DFT results

crystal, space group, theory, remark, bulk modulus divided by modulus of rigidity, longitudinal sound velocity v_L [km s⁻¹], transverse sound velocity [km s⁻¹], mean sound speed [km s⁻¹], Debye temperature T_D [K], minimum phonon thermal conductivity [W/m-K]
ScCu2Te3, "C2/m, #12", r2SCAN+rVV10, "metallic, and in good metals electrons carry most of the heat", 2.14, 3.39, 1.82, 2.03, 208, 0.46
CoMgF4, "I41md, #109", r2SCAN+U, -, 2.55, 6.54, 3.32, 3.72, 494, 1.5